Calculations on extra O atom at an interstitial site near the amorphous ZrO2/amorphous Al2O3 interface (1.2 Å into the amorphous Al2O3 from interface 2, bonded to 1 Al + 1 O + 1 Zr at charge 0, bonded to 2 Al + 1 Zr at charge -2, Fermi level at the VBM of amorphous ZrO2, against O2 molecules) with HISS (remark: one site in one model; not checked against measurements) yield a formation energy (charge 0) of 0.54 eV and a formation energy (charge -1) of 3.75 eV.
Calculations on Ca on Zr's site in ZrO2 (P42/nmc) with r2SCAN with HSE06 band edges (remark: the host's gap may be too narrow; the carriers probably lie mostly on the host's atoms) yield a transition level above valence band (0/-2) of 1.50 eV.
Calculations on extra O atom at an interstitial site near the amorphous Al2O3/amorphous InGaZn4O7 interface (5.1 Å into the amorphous Al2O3 from interface 1, bonded to 3 Al at charge 0, bonded to 3 Al at charge -2) with TASK (remark: one site in one model; the defect moves or rebonds away from this site; not converged with the cell's size; the same calculation in HSE06 missed its lab check) yield a transition level above valence band of amorphous InGaZn4O7 (-1/-2) of 1.13 eV.
Calculations on the 7-cation-layer α-Al2O3(0001) slab (corundum, R-3c) in vacuum (indexed on a 4.8 × 4.8 × 13.0 Å cell, 2×2 cell, bare, doped with 1 La for Al per 78 Å² cell, dopants in the outermost cation layer) with r2SCAN on r2SCAN+rVV10 geometries (remark: the same calculation in r2SCAN+rVV10 missed its lab check) yield a segregation energy from the film's middle (negative if favorable) of -4.903 eV per La.
Calculations on rhodium at the hafnium position in HfZrO4 (Cmmm) with r2SCAN with HSE06 band edges (remark: such peaks were too low in GaN) yield an emission peak if radiative (electron capture at charge 0) of 2.62 eV.
Calculations on an O atom (neighbours In at 2.11 Å (which has 5 O), In at 2.12 Å (5 O), In at 2.23 Å (6 O), In at 2.27 Å (6 O); 3.8 Å from the defect) at an O vacancy (charge +2; the missing O was bonded to 3 In; nearest metals In at 1.9 Å, In at 2.1 Å, In at 3.0 Å, In at 3.6 Å and In at 3.7 Å) in amorphous In-Zn mixed oxide with a molar In-to-Zn ratio of 5:1 (1 eV broadening, energy scale calibrated to ZnO's measured peak) with r2SCAN with half a core hole (remark: not checked against measurements; a learned potential made the glass; includes a lasting rearrangement of the glass) yield a peak cross-section of the O K-edge absorption (1st of 3 peaks) of 1.14 Mb, a peak cross-section of the O K-edge absorption (2nd of 3 peaks) of 0.86 Mb and a peak cross-section of the O K-edge absorption (3rd of 3 peaks) of 0.53 Mb.
With rev-vdW-DF2, we obtain for CH3N(CH)CHC(CH2)O_ad → CH3NCHC(CH2)O_ad + CH_ad on NiSi(010) (Ni/Si-term., b < a < c) a C-N distance in the transition state (breaking bond) of 2.34 Å, a magnitude of the transition state's imaginary frequency (rigid slab) of 312 cm-1, a net Bader charge on the adsorbate in the transition state of -2.94 e and a zero-point correction to the forward barrier of -0.14 eV.
Calculations on a Zn atom (bonded to 4 O at 1.95 to 1.99 Å) in amorphous In-Zn mixed oxide with a molar In-to-Zn ratio of 1:1 (defect-free, quenched sample 5) with LAK on r2SCAN geometries (remark: such values missed their lab check; a learned potential made the glass) yield a quadrupole coupling C_Q of ⁶⁷Zn of 12.6 MHz.